Simulation summary

| formula | symmetry | case | theory | result |
|---|---|---|---|---|
| AuPt₄Ba₈ | Cm, #8 | 197Au Mössbauer spectrum | r²SCAN | quadrupolar splitting for Au -0.55 mm/s; zz component of the Au electric-field-gradient tensor in its principal axis system -4.90 ×10²¹ V/m²; asymmetry parameter η of the Au EFG tensor 0.57 |
| Y2NiIrSi4 | Amm2 | 193Ir Mössbauer spectrum | r²SCAN | quadrupolar splitting for Ir 0.54 mm/s; zz component of the Ir electric-field-gradient tensor in its principal axis system 3.25 ×10²¹ V/m²; asymmetry parameter η of the Ir EFG tensor 0.68 |
| Ti3Au4Al | I4/mmm | 197Au Mössbauer spectrum | r²SCAN | quadrupolar splitting for Au 0.40 mm/s; zz component of the Au electric-field-gradient tensor in its principal axis system 3.54 ×10²¹ V/m²; asymmetry parameter η of the Au EFG tensor 0.58 |
| IrNiCrV | Pmmm, #47 | 193Ir Mössbauer spectrum | r²SCAN | quadrupolar splitting for Ir -0.80 mm/s; zz component of the Ir electric-field-gradient tensor in its principal axis system -4.98 ×10²¹ V/m²; asymmetry parameter η of the Ir EFG tensor 0.48 |
| ZnAuNb | I4mm, #107 | 197Au Mössbauer spectrum | r²SCAN | quadrupolar splitting for Au -0.82 mm/s; zz component of the Au electric-field-gradient tensor in its principal axis system -7.75 ×10²¹ V/m²; asymmetry parameter η of the Au EFG tensor 0.00 |
| RhAuSe₄ | P2/m, #10 | 197Au Mössbauer spectrum | r²SCAN | quadrupolar splitting for Au 2.65 mm/s; zz component of the Au electric-field-gradient tensor in its principal axis system 24.4 ×10²¹ V/m²; asymmetry parameter η of the Au EFG tensor 0.35 |
| AuNi₃Hf₂ | P4mm, #99 | 197Au Mössbauer spectrum | r²SCAN | quadrupolar splitting for Au -2.10 mm/s; zz component of the Au electric-field-gradient tensor in its principal axis system -19.8 ×10²¹ V/m²; asymmetry parameter η of the Au EFG tensor 0.00 |
| Sn₂AuZr | P4/mmm, #123 | 197Au Mössbauer spectrum | r²SCAN | quadrupolar splitting for Au 1.47 mm/s; zz component of the Au electric-field-gradient tensor in its principal axis system 13.8 ×10²¹ V/m²; asymmetry parameter η of the Au EFG tensor 0.00 |
| Ir₂NiSc₄ | R3̄m, #166 | 193Ir Mössbauer spectrum | r²SCAN | quadrupolar splitting for Ir -0.19 mm/s; zz component of the Ir electric-field-gradient tensor in its principal axis system -1.20 ×10²¹ V/m²; asymmetry parameter η of the Ir EFG tensor 0.00 |
| Sr2AuAl7 | P-4m2 | 197Au Mössbauer spectrum | r²SCAN | quadrupolar splitting for Au -1.41 mm/s; zz component of the Au electric-field-gradient tensor in its principal axis system -13.3 ×10²¹ V/m²; asymmetry parameter η of the Au EFG tensor 0.00 |
| IrRhLa | Imma, #74 | 193Ir Mössbauer spectrum | r²SCAN | quadrupolar splitting for Ir -3.85 mm/s; zz component of the Ir electric-field-gradient tensor in its principal axis system -24.9 ×10²¹ V/m²; asymmetry parameter η of the Ir EFG tensor 0.14 |
| AuCoCaP | P4/nmm, #129 | 197Au Mössbauer spectrum | r²SCAN | quadrupolar splitting for Au 4.49 mm/s; zz component of the Au electric-field-gradient tensor in its principal axis system 42.3 ×10²¹ V/m²; asymmetry parameter η of the Au EFG tensor 0.00 |
| Au₂Cu₂Ge | C2/m, #12 | 197Au Mössbauer spectrum | r²SCAN | quadrupolar splitting for Au -1.28 mm/s; zz component of the Au electric-field-gradient tensor in its principal axis system -11.6 ×10²¹ V/m²; asymmetry parameter η of the Au EFG tensor 0.53 |
| Sn₃AuSr₃ | C2/m, #12 | 197Au Mössbauer spectrum | r²SCAN | quadrupolar splitting for Au 2.21 mm/s; zz component of the Au electric-field-gradient tensor in its principal axis system 20.7 ×10²¹ V/m²; asymmetry parameter η of the Au EFG tensor 0.19 |
| Ir₄SrB₄ | P4₂/n, #86 | 193Ir Mössbauer spectrum | r²SCAN | quadrupolar splitting for Ir -1.90 mm/s; zz component of the Ir electric-field-gradient tensor in its principal axis system -11.1 ×10²¹ V/m²; asymmetry parameter η of the Ir EFG tensor 0.84 |
| Al₄IrY | Cmcm, #63 | 193Ir Mössbauer spectrum | r²SCAN | quadrupolar splitting for Ir 1.88 mm/s; zz component of the Ir electric-field-gradient tensor in its principal axis system 11.8 ×10²¹ V/m²; asymmetry parameter η of the Ir EFG tensor 0.45 |